Mg substituting for Sr (4-fold site) in SrHfO3 in Cmcm (1 in 8) was studied in SOGGA11, where its substitution energy equals 2.04 eV.